First-principles data

We ran r2SCAN on an O atom (bonded to 1 Ga and 2 Zn; 3.08 Å from the defect) at an O vacancy holding two H (charge 0; as two H on metals; the missing O was bonded to 1 In, 1 Ga and 1 Zn; nearest metals Zn at 2.6 Å, In at 2.6 Å, Ga at 2.7 Å, Zn at 2.9 Å and Zn at 3.2 Å) in low-density non-crystalline InGaZnO4 (mass density 5.53 g/cm³) (remark: not checked against measurements; a learned potential made the glass; with the core hole its sign may differ) and found that its initial-state O 1s core-level shift (CLS) from the mean O binding energy in the defect-free film is -0.57 eV and its O 1s binding energy shift in the initial-state approximation, relative to the same atom without the defect is -0.10 eV.